Simulation summary

B2GP-PLYP-D3(BJ)//ωB97X-D3(BJ) run on gaseous GeH, name: germylidyne radical (remark: not checked against measurements) finished: first vertical ionization energy = 7.73 eV, adiabatic ionization potential = 7.73 eV, electron affinity at the fixed neutral geometry = 1.06 eV, adiabatic electron affinity = 1.08 eV, vertical detachment energy (VDE) of the anion = 1.07 eV
CCSD(T)//ωB97X-D3(BJ) run on gaseous SnH3(SiH3), name: trihydrido(silyl)tin (remark: not checked against measurements) finished: first vertical ionization energy = 10.16 eV, adiabatic ionization potential = 9.14 eV
ωB97M-V//ωB97X-D3(BJ) run on gaseous Ni(PF3)2, name: bis(trifluorophosphine)nickel (remark: not checked against measurements; the double hybrid and the other functionals disagree) finished: first vertical ionization energy = 8.10 eV, adiabatic ionization potential = 7.18 eV, adiabatic electron affinity = 0.83 eV, vertical detachment energy (VDE) of the anion = 1.07 eV
B2GP-PLYP-D3(BJ)//ωB97X-D3(BJ) run on gaseous Ir(CO)(PF3), name: carbonyl(trifluorophosphine)iridium (remark: not checked against measurements) finished: first vertical ionization energy = 8.63 eV, adiabatic electron affinity = 2.52 eV, vertical detachment energy (VDE) of the anion = 3.32 eV
PBE0-D3(BJ)//ωB97X-D3(BJ) run on gaseous Rh(allyl)3, name: tris(allyl)rhodium (remark: not checked against measurements) finished: first vertical ionization energy = 7.56 eV, adiabatic ionization potential = 6.92 eV, adiabatic electron affinity (AEA) for forming the rearranged anion = 0.11 eV, anion VDE (rearranged anion structure) = 1.36 eV
ωB97M-V//ωB97X-D3(BJ) run on gaseous InMe(Me-amd), name: (N,N'-dimethylacetamidinato)(methyl)indium (remark: not checked against measurements) finished: first vertical ionization energy = 6.48 eV, adiabatic ionization potential = 5.38 eV, electron affinity at the fixed neutral geometry = 0.63 eV, adiabatic electron affinity = 1.21 eV, vertical detachment energy (VDE) of the anion = 1.57 eV
r2SCAN-D4//ωB97X-D3(BJ) run on gaseous TiF3, name: titanium trifluoride finished: first vertical ionization energy = 9.41 eV
ωB97M-V//ωB97X-D3(BJ) run on gaseous InMe2(NMe3), name: dimethyl(trimethylamine)indium (remark: not checked against measurements) finished: first vertical ionization energy = 5.89 eV, adiabatic ionization potential = 4.91 eV, electron affinity at the fixed neutral geometry = 0.24 eV, adiabatic electron affinity = 0.83 eV, vertical detachment energy (VDE) of the anion = 1.22 eV
B2GP-PLYP-D3(BJ)//ωB97X-D3(BJ) run on gaseous ZrClI, name: chloroiodozirconium (remark: not a one-electron transition, so may not be a spectrum's first strong band) finished: first vertical ionization energy = 7.36 eV
r2SCAN-D4//ωB97X-D3(BJ) run on gaseous Si(allyl)(OMe)3, name: (allyl)trimethoxysilane (remark: not checked against measurements) finished: first vertical ionization energy = 8.55 eV, adiabatic IP (cation undergoes rearrangement) = 7.97 eV
CCSD(T)//ωB97X-D3(BJ) run on gaseous HCNH, name: iminomethyl radical (remark: not checked against measurements) finished: first vertical ionization energy = 8.55 eV, vertical detachment energy (VDE) of the anion = 0.77 eV
ωB97M-V//ωB97X-D3(BJ) run on gaseous B2Br4, name: diboron tetrabromide finished: first vertical ionization energy = 10.08 eV, adiabatic ionization potential = 9.55 eV
B2GP-PLYP-D3(BJ)//ωB97X-D3(BJ) run on gaseous TiF4(thf), name: tetrafluoro(tetrahydrofuran)titanium (remark: not checked against measurements) finished: first vertical ionization energy = 11.27 eV, AIE (cation is a loosely bound fragment complex) = 9.88 eV, electron affinity at the fixed neutral geometry = 0.15 eV, adiabatic electron affinity = 1.17 eV, vertical detachment energy (VDE) of the anion = 2.13 eV
r2SCAN-D4//ωB97X-D3(BJ) run on gaseous MoSF3, name: trifluorosulfidomolybdenum (remark: not checked against measurements) finished: first vertical ionization energy = 8.65 eV, adiabatic ionization potential = 8.37 eV, electron affinity at the fixed neutral geometry = 1.79 eV, adiabatic electron affinity = 2.40 eV, vertical detachment energy (VDE) of the anion = 2.77 eV
CCSD(T)//ωB97X-D3(BJ) run on gaseous Ti(vinyl)Cl3, name: trichloro(vinyl)titanium (remark: not checked against measurements) finished: first vertical ionization energy = 10.71 eV, adiabatic IP (cation undergoes rearrangement) = 9.17 eV, electron affinity at the fixed neutral geometry = 1.83 eV, adiabatic electron affinity = 2.30 eV
r2SCAN-D4//ωB97X-D3(BJ) run on gaseous Sn(OMe)3, name: trimethoxotin (remark: not checked against measurements) finished: first vertical ionization energy = 8.15 eV, adiabatic ionization potential = 7.70 eV, electron affinity at the fixed neutral geometry = 2.09 eV, adiabatic electron affinity = 2.91 eV, vertical detachment energy (VDE) of the anion = 3.35 eV
ωB97M-V//ωB97X-D3(BJ) run on gaseous Ga(OEt), name: ethoxogallium (remark: not checked against measurements) finished: first vertical ionization energy = 9.21 eV, adiabatic ionization potential = 8.79 eV
PBE0-D3(BJ)//ωB97X-D3(BJ) run on gaseous Si(O)H(OH), name: hydrido(hydroxo)oxosilicon (remark: not checked against measurements) finished: first vertical ionization energy = 10.89 eV, adiabatic ionization potential = 10.39 eV, adiabatic electron affinity = 0.64 eV, vertical detachment energy (VDE) of the anion = 1.68 eV
B2GP-PLYP-D3(BJ)//ωB97X-D3(BJ) run on gaseous FNO2, name: nitryl fluoride (remark: not checked against measurements) finished: first vertical ionization energy = 13.55 eV, AIE (cation is a loosely bound fragment complex) = 11.62 eV, adiabatic EA (large bond elongation in the anion) = 1.85 eV, VDE (anion optimizes to a highly stretched structure) = 3.95 eV
PBE0-D3(BJ)//ωB97X-D3(BJ) run on gaseous BrF, name: bromine monofluoride (remark: not checked against measurements) finished: first vertical ionization energy = 11.67 eV, adiabatic ionization potential = 11.57 eV, electron affinity at the fixed neutral geometry = 1.03 eV, adiabatic electron affinity = 2.45 eV, vertical detachment energy (VDE) of the anion = 3.98 eV
ωB97M-V//ωB97X-D3(BJ) run on gaseous GeH2(thf), name: dihydrido(tetrahydrofuran)germanium (remark: not checked against measurements) finished: first vertical ionization energy = 7.88 eV, adiabatic ionization potential = 7.07 eV, EA (adiabatic, anion made up of loosely associated fragments) = 0.57 eV, vertical detachment energy of the anion (weakly bound fragments) = 1.28 eV
r2SCAN-D4//ωB97X-D3(BJ) run on gaseous BeH2, name: beryllium dihydride (remark: not checked against measurements) finished: first vertical ionization energy = 11.63 eV, AIE (cation is a loosely bound fragment complex) = 10.24 eV
CCSD(T)//ωB97X-D3(BJ) run on gaseous SiH3(dmp), name: (3-dimethylaminopropyl)silane (remark: not checked against measurements) finished: first vertical ionization energy = 8.50 eV, adiabatic IP (cation undergoes rearrangement) = 7.66 eV
PBE0-D3(BJ)//ωB97X-D3(BJ) run on gaseous Pd(PMe3), name: (trimethylphosphine)palladium (remark: not checked against measurements) finished: first vertical ionization energy = 6.76 eV, adiabatic ionization potential = 6.57 eV